Calculated properties

crystal	symmetry	method	result	experiment
TiMn6Al5	Immm	r2SCAN	ρ$_{calc}$ 5.51 g/cm3; cohesive energy E$_{c}$ 3.74 eV/atom	-
SmGa$_{2}$ intermetallic	P6/mmm, #191	r2SCAN	ρ$_{calc}$ 7.39 g/cm3; energy relative to the most stable decomposition products -69 meV atom⁻¹; D(E$_{F}$) 0.38 per eV per atom	-
titanium niobium boride (TiNbB$_{2}$)	Amm2, #38	r2SCAN	ρ$_{calc}$ 6.13 g/cm3; energy relative to the most stable decomposition products -1 meV atom⁻¹; cohesive energy E$_{c}$ 6.75 eV/atom; D(E$_{F}$) 0.40 per eV per atom	-
NaInO2	R-3m	r2SCAN	ρ$_{calc}$ 5.72 g/cm3; energy relative to the most stable decomposition products -173 meV atom⁻¹; cohesive energy E$_{c}$ 4.16 eV/atom	-
manganese vanadium telluride (MnVTe$_{3}$)	P2$_{1}$/m, #11	r2SCAN	ρ$_{calc}$ 6.27 g/cm3; energy relative to the most stable decomposition products 52 meV atom⁻¹; cohesive energy E$_{c}$ 3.46 eV/atom; D(E$_{F}$) 0.38 per eV per atom	-
thorium magnesium carbide (Th$_{3}$MgC)	Pm-3m, #221	r2SCAN	ρ$_{calc}$ 9.04 g/cm3; energy relative to the most stable decomposition products 22 meV atom⁻¹; cohesive energy E$_{c}$ 5.60 eV/atom; D(E$_{F}$) 0.66 per eV per atom	-
Heusler MgNi2In	Fm-3m	PBEsol	ρ$_{calc}$ 7.52 g/cm3; energy relative to the most stable decomposition products 14 meV atom⁻¹; D(E$_{F}$) 0.57 per eV per atom	-
orthorhombic magnesium germanium nitride	Pna2$_{1}$, #33	r2SCAN	ρ$_{calc}$ 4.42 g/cm3; energy relative to the most stable decomposition products -255 meV atom⁻¹; cohesive energy E$_{c}$ 4.53 eV/atom	density 4.41 g/cm³ (X-ray density, X-ray powder diffraction)
AlGeTe	R-3m	r2SCAN+rVV10	ρ$_{calc}$ 4.47 g/cm3; energy relative to the most stable decomposition products -36 meV atom⁻¹; cohesive energy E$_{c}$ 3.77 eV/atom	-
MgNi2-type NbZn$_{2}$	-	r2SCAN	ρ$_{calc}$ 8.40 g/cm3; energy relative to the most stable decomposition products -28 meV atom⁻¹; cohesive energy E$_{c}$ 3.36 eV/atom; D(E$_{F}$) 0.28 per eV per atom	-
KNi$_{3}$(PO$_{4}$)(P$_{2}$O$_{7}$)	P2$_{1}$/c, #14	r2SCAN+U	ρ$_{calc}$ 3.98 g/cm3; energy relative to the most stable decomposition products -7 meV atom⁻¹	-
sodium tin bromide (Na$_{2}$SnBr$_{4}$)	Cmmm, #65	r2SCAN+rVV10	ρ$_{calc}$ 3.85 g/cm3; energy relative to the most stable decomposition products 26 meV atom⁻¹; cohesive energy E$_{c}$ 3.03 eV/atom	-